[band alignment (HSE06, as a correction to r2SCAN+rVV10)] Cu2PbSiS4 in P3_121, (0001)-oriented surface, against: CdTe: barrier for electrons from CdTe by HSE06 at the most stable face = 1.25 eV, barrier for holes from CdTe by HSE06 at the most stable face = -0.53 eV, limiting barrier from CdTe by HSE06 = -0.53 eV